Computed values

At the HSE06-D3(BJ)//r²SCAN+rVV10 level, a neutral Mg atom on Al's site in clean AlN(10$\bar{1}$0) surface (1.23 nm² surface cell) (remark: r2SCAN+rVV10 missed its lab check; a carrier lies partly on the slab's underside; may include the trapping of the dopant's carrier) shows a segregation energy from the sixth atomic layer to the top atomic layer (negative if favourable) of -2.18 eV, a segregation energy from the sixth atomic layer to the second atomic layer (negative if favourable) of -0.45 eV, a segregation energy from the sixth atomic layer to the third atomic layer (negative if favourable) of -0.89 eV and a segregation energy from the sixth atomic layer to the fourth atomic layer (negative if favourable) of -0.61 eV. At the RPBE//r²SCAN+rVV10 level, a neutral O atom on N's site in clean GaN(10$\bar{1}$0) surface (1.32 nm² surface cell) (remark: r2SCAN+rVV10 missed its lab check; the reference has a trapped carrier, so it depends on that one's depth) shows a segregation energy from the sixth atomic layer to the top atomic layer (negative if favourable) of -1.62 eV, a segregation energy from the sixth atomic layer to the second atomic layer (negative if favourable) of -0.42 eV and a segregation energy from the sixth atomic layer to the fourth atomic layer (negative if favourable) of -0.16 eV. At the r²SCAN+rVV10 level, a neutral Zn atom on In's site in InP (001) (clean, 2x4 mixed-dimer reconstruction) (2.77 nm² surface cell) (remark: this method missed its lab check) shows a segregation energy from the sixth atomic layer to the top atomic layer (negative if favourable) of 0.06 eV, a segregation energy from the sixth atomic layer to the second atomic layer (a fourfold site next to two cations) (negative if favourable) of -0.05 eV, a segregation energy from the sixth atomic layer to the second atomic layer (a threefold site next to one cation) (negative if favourable) of -0.28 eV and a segregation energy from the sixth atomic layer to the fourth atomic layer (negative if favourable) of -0.12 eV. At the r²SCAN+rVV10 level, a neutral Ga atom on Si's site in chlorine-terminated Si(110) surface (1.25 nm² surface cell) (remark: this method missed its lab check; includes the strain of a crowded layer) shows a segregation energy from the sixth atomic layer to the top atomic layer (negative if favourable) of 0.10 eV, a segregation energy from the sixth atomic layer to the second atomic layer (negative if favourable) of 0.02 eV, a segregation energy from the sixth atomic layer to the third atomic layer (negative if favourable) of -0.04 eV, a segregation energy from the sixth atomic layer to the fourth atomic layer (negative if favourable) of -0.05 eV and a segregation energy from the sixth atomic layer to the top atomic layer, with that site's Cl gone to the gas as ½ Cl2 (negative if favourable) of 1.12 eV. According to r²SCAN+rVV10, a neutral Be atom on Ga's site in clean GaN(10$\bar{1}$0) surface (1.32 nm² surface cell) (remark: this method missed its lab check; a carrier lies partly on the slab's underside; may include the trapping of the dopant's carrier) has a segregation energy from the sixth atomic layer to the top atomic layer (negative if favourable) of -1.57 eV, a segregation energy from the sixth atomic layer to the second atomic layer (negative if favourable) of -0.35 eV, a segregation energy from the sixth atomic layer to the third atomic layer (negative if favourable) of -0.38 eV and a segregation energy from the sixth atomic layer to the fourth atomic layer (negative if favourable) of -0.08 eV. According to ωB97M-V//r²SCAN+rVV10, a neutral Sc atom on Al's site in clean AlN(10$\bar{1}$0) surface (1.23 nm² surface cell) (remark: r2SCAN+rVV10 missed its lab check) has a segregation energy from the sixth atomic layer to the top atomic layer (negative if favourable) of -1.09 eV, a segregation energy from the sixth atomic layer to the second atomic layer (negative if favourable) of -0.14 eV, a segregation energy from the sixth atomic layer to the third atomic layer (negative if favourable) of -0.16 eV and a segregation energy from the sixth atomic layer to the fourth atomic layer (negative if favourable) of -0.01 eV. According to RPBE//r²SCAN+rVV10, a neutral C atom on N's site in clean GaN(10-10), strained by −3.0% in its plane (1.24 nm² cell) (remark: r2SCAN+rVV10 missed its lab check) has a segregation energy from the sixth atomic layer to the top atomic layer (negative if favourable) of -0.29 eV, a segregation energy from the sixth atomic layer to the second atomic layer (negative if favourable) of -0.43 eV, a segregation energy from the sixth atomic layer to the third atomic layer (negative if favourable) of 0.02 eV and a segregation energy from the sixth atomic layer to the fourth atomic layer (negative if favourable) of -0.08 eV. At the RPBE//r²SCAN+rVV10 level, a neutral Al atom on Si's site in Cl-covered Si(110) (1.25 nm² cell) (remark: r2SCAN+rVV10 missed its lab check; includes the strain of a crowded layer) shows a segregation energy from the sixth atomic layer to the top atomic layer (negative if favourable) of -0.49 eV, a segregation energy from the sixth atomic layer to the second atomic layer (negative if favourable) of 0.04 eV, a segregation energy from the sixth atomic layer to the third atomic layer (negative if favourable) of -0.02 eV, a segregation energy from the sixth atomic layer to the fourth atomic layer (negative if favourable) of -0.02 eV and a segregation energy from the sixth atomic layer to the top atomic layer, with that site's Cl gone to the gas as ½ Cl2 (negative if favourable) of 0.56 eV. According to HSE06-D3(BJ)//r²SCAN+rVV10, a neutral B atom on Ge's site in H-covered Ge(110) (1.36 nm² cell) (remark: r2SCAN+rVV10 missed its lab check) has a segregation energy from the sixth atomic layer to the top atomic layer (negative if favourable) of -0.44 eV, a segregation energy from the sixth atomic layer to the second atomic layer (negative if favourable) of -0.06 eV, a segregation energy from the sixth atomic layer to the third atomic layer (negative if favourable) of 0.00 eV, a segregation energy from the sixth atomic layer to the fourth atomic layer (negative if favourable) of -0.01 eV and a segregation energy from the sixth atomic layer to the top atomic layer, with that site's H gone to the gas as ½ H2 (negative if favourable) of 0.20 eV.